DFT results

cubic sodium thallium chloride Na$_6$TlCl$_8$ (Fm$\bar{3}$m, cubic) by r²SCAN+rVV10 -> energy above the ground-state hull 45 meV atom⁻¹, cohesive energy (E$_{coh}$) 3.19 eV per atom, theoretical density 2.96 g/cm^3, formation energy E$_f$ calculated with spin–orbit coupling (SOC) -1.875 eV per atom
orthorhombic strontium yttrium gold silicide SrYAuSi$_3$ (Fmmm, orthorhombic) by DFT (r2SCAN) -> V$_{zz}$ at the Sr nucleus 1.45 ×10²¹ V/m², asymmetry parameter η of the Sr EFG tensor 0.02, magnitude of e²qQ/h at the Sr site 10.7 MHz, highest Sr NQR frequency 1.78 MHz, V$_{zz}$ at the Y nucleus -2.21 ×10²¹ V/m², asymmetry parameter η of the Y EFG tensor 0.41